First-principles data

At the r2SCAN + spin-orbit coupling level, p-type conduction in monoclinic WSiO<sub>5</sub> (C2/c, #15) shows a S at carrier concentration 1e+18 cm⁻³ and T = 600 K of 786 μV/K, a S at carrier concentration 1e+19 cm⁻³ and T = 600 K of 588 μV/K, a S at carrier concentration 1e+20 cm⁻³ and T = 600 K of 390 μV/K and a S at carrier concentration 1e+21 cm⁻³ and T = 600 K of 194 μV/K.

At the DFT-r2SCAN level, rhombohedral Nb<sub>2</sub>Ru<sub>3</sub>Ge<sub>2</sub> (R3m, #160) (calculated at 300 K) shows a median phonon MFP for thermal transport of 30 nm, a median v<sub>g</sub> of heat-carrying phonons of 2.8 km/s and a median heat-carrier lifetime of 11 ps.

At the DFT-r2SCAN level, chalcopyrite zinc tin diphosphide shows a high-frequency dielectric constant ε<sub>∞</sub> of 10.6, a lattice contribution to the static dielectric constant of 2.25, an index of refraction of 3.25, a Δn of 0.004, a reflectance in the transparent region below the gap of 0.280 and an α<sub>e</sub> of 16.4 Å³ per formula unit. Experimentally, it has an electronic permittivity of 8.08 (chalcopyrite, 300 K).

According to r2SCAN+rVV10, rhombohedral CdInSbSe (R3m, #160) has a vibrational free energy at 50 K of 20 meV per atom, a vibrational free energy at 100 K of 12 meV per atom, a vibrational free energy at 200 K of -17 meV per atom, a vibrational free energy at 298 K of -57 meV per atom, a vibrational free energy at 600 K of -225 meV per atom and a vibrational free energy at 1000 K of -508 meV per atom.

At the DFT-r2SCAN level, orthorhombic ScPtSi (Pnma, #62) shows an average linear thermal expansion coefficient at 300 K of 8.8 ppm/°C, an average linear thermal expansion coefficient between 300 and 1000 K of 9.4 ppm/°C, a direction-averaged linear thermal expansivity at 300 K from a full quasi-harmonic calculation of 9.2 ppm/°C, a mean Gruneisen coefficient γ(300 K) of 1.77, a thermal pressure slope α<sub>V</sub>·K<sub>T</sub> at 300 K of 4.1 MPa/K and a zero-point lattice expansion ΔV/V of 0.42 % of volume.

According to r2SCAN+rVV10, trigonal Bi<sub>4</sub>GeS<sub>7</sub> (P-3m1, #164) has a distance between the nearest bismuth and sulfur atoms of 2.72 Å and a distance between the nearest germanium and sulfur atoms of 2.74 Å.

At the DFT-r2SCAN level, tetragonal Mg<sub>3</sub>PN (P4/mbm, #127) shows a static dielectric constant ε<sub>0</sub> of 31.

According to HSE06 + spin-orbit coupling, conduction electrons in monoclinic Cu<sub>2</sub>CdGeTeS<sub>3</sub> (Cm, #8) has a S at carrier concentration 1e+18 cm⁻³ and T = 300 K of -260 μV/K, a S at carrier concentration 1e+19 cm⁻³ and T = 300 K of -99 μV/K and a S at carrier concentration 1e+20 cm⁻³ and T = 300 K of -45 μV/K.

At the DFT-r2SCAN level, rhombohedral BiSc(BO<sub>3</sub>)<sub>2</sub> (R-3, #148) (calculated at 600 K) shows a lattice thermal conductivity of 2.7 W/m-K, a κ<sub>lat</sub> without phonon-isotope scattering of 2.7 W/m-K, a lattice thermal conductivity at a grain size of 100 nm of 2.3 W/m-K, a phonon thermal diffusivity of 0.85 mm²/s, an isochoric heat capacity Cv of 3.11 MJ/(m³ K) and a heat-capacity-weighted anharmonic phonon linewidth as a percentage of frequency of 5.4.

According to r2SCAN + spin-orbit coupling, holes in PdSe6Br2 (P-1) (remark: The undoped crystal's own electrons and holes change the coefficient by 10 μV/K or more up to 10¹⁹ per cm³ at 900 K, and the second set's often at heavier doping and lower temperature too. Those values hang on the gap, and on giving electrons and holes the same relaxation time. r2SCAN usually makes a gap too narrow. HSE06 gives these bands a gap of 1.60 eV) has a (S²σ/τ)_max at T = 300 K of 5.4 ×10¹⁰ W/(m K² s), a (S²σ/τ)_max at T = 600 K of 14 ×10¹⁰ W/(m K² s) and a (S²σ/τ)_max at T = 900 K of 22 ×10¹⁰ W/(m K² s).

According to r2SCAN + spin-orbit coupling, p-type conduction in triclinic BaCa<sub>2</sub>Si<sub>3</sub>O<sub>9</sub> (P-1, #2) has a S at carrier concentration 1e+18 cm⁻³ and T = 900 K of 742 μV/K, a S at carrier concentration 1e+19 cm⁻³ and T = 900 K of 543 μV/K, a S at carrier concentration 1e+20 cm⁻³ and T = 900 K of 344 μV/K and a S at carrier concentration 1e+21 cm⁻³ and T = 900 K of 129 μV/K.

According to DFT-r2SCAN, hexagonal zinc monoxide (P6<sub>3</sub>mc, #186) has a centroid of the Zn-projected phonon DOS of 185 cm^-1 and a centroid of the O-projected phonon DOS of 452 cm^-1.